formula & space group & case & theory & remark & result \\
\hline
SnSe & - & sheet, +2% biaxial strain in its plane & HSE06@PBE & - & IP 4.63 eV \\
half-Heusler HfPtGe & F$\bar{4}$3m & - & PW91 & doubtful & ε$_{s}$ 21.2 \\
HfSnSi$_{2}$O$_{8}$ & I$\bar{4}$m2 & -1.2% equibiaxial strain in (001) & MACE-MPA-0 (machine-learned potential) & - & E$_{strained}$ − E$_{unstrained}$ 3.492 meV/atom; direction-averaged in-plane stress σ$_{ip}$ (positive for tension) -4.364 GPa \\
Ni$_{3}$Ag$_{3}$Sn$_{2}$ & P$\bar{4}$m2 & - & PET-OMat-S (machine-learned potential) & - & mean atomic volume 15.9 Å³ per atom \\
FeCoPdNi & Pmmm & - & MACE-MPA-0 (machine-learned potential) & - & Hill shear modulus 90.76 GPa; polycrystalline Young's modulus (Hill) 233.3 GPa; Hill-averaged Poisson ratio 0.285; longitudinal acoustic velocity (polycrystalline average) 5.707 km s⁻¹; v$_{t}$ (polycrystal) 3.128 km s⁻¹; Debye temperature from elastic constants 447.1 K \\
HfGeO4 & I-4m2 & on the lattice of HfTiO4 & PBE & - & elastic stiffness constant C$_{33}$ 229.2 GPa; elastic stiffness constant C$_{44}$ 50.56 GPa; Hill-averaged Poisson ratio 0.326; longitudinal acoustic velocity (polycrystalline average) 5.841 km s⁻¹; v$_{t}$ (polycrystal) 2.969 km s⁻¹; Debye temperature from elastic constants 422.0 K \\
InGa$_{3}$S$_{4}$ & P3m1 & - & r²SCAN & - & average electron effective mass 0.55 m_0 \\
CdI2-type iridium ditelluride & - & +2% equibiaxial strain in (0001) & PBE+D3(BJ) & - & lowest zone-centre optic mode frequency (negative when imaginary) 114.1 cm^-1 \\
FeGe2SeTe2 & P3m1 & - & MACE-MPA-0 (machine-learned potential) & not the ground state & formation energy per atom 0.00 eV atom⁻¹ \\
TaV$_{3}$O$_{8}$ & Pmmm & - & LDA & - & magnetization M 0.33 Bohr magnetons per atom \\
Mg$_{4}$GeSiO$_{8}$ & F$\bar{4}$3m & - & PBEsol & - & average electron effective mass 0.36 m_0 \\
PbRuO$_{3}$ & R3m & - & WC & not the ground state & calculated band gap 0.00 eV \\
HgZnO$_{2}$ & P3m1 & - & PBE & - & mean atomic volume 15.0 Å³ per atom \\
In$_{4}$GaP$_{5}$ & Imm2 & ε_[001] = +1.5%, uniaxial & PET-OMat-S (machine-learned potential) & - & E$_{strained}$ − E$_{unstrained}$ 1.060 meV/atom; uniaxial stress (+ tensile, − compressive) 0.924 GPa \\
Y$_{2}$GaVO$_{7}$ & Cm & - & PBEsol & - & calculated band gap 2.94 eV \\
W2TiVO8 & Pmmm & - & PBE & doubtful & density of states N(E) averaged over approximately E$_{F}$ ± 0.4 eV 0.610 states/eV per atom \\